DFT results

## amorphous SiO2 with 4.1 OH/nm², reaction C8H18O3P* + H2 → OctPO3H2 + H* at a full inhibitor layer of octylphosphonic acid (bound by OctPO3H2 + OH* → PC8H18O3* + H2O; 4.1 per nm²), surface cell area 1.45 nm², p = 10 Pa
transition-state theory on r2SCAN+rVV10 results
remark: this method missed its lab check on layers' densities and losses; one patch of a glass that a learned potential made; the reference surface relaxed to a lower form; the slab has a lower form
log10 of the first-order rate constant for desorption of the gaseous product in s⁻¹ at 250 °C: 9.0
lg of the reactive collision probability at the surface at 250 °C: -18.2